Simulation summary

We ran rev-vdW-DF2//r2SCAN+rVV10 on methoxytrimethylsilane adsorbed on bare TiN(100) slab (1.16 nm² periodic slab model) (remark: not checked against measurements) and found that its adsorption energy for molecular (undissociated) adsorption, negative if favourable is -0.83 eV.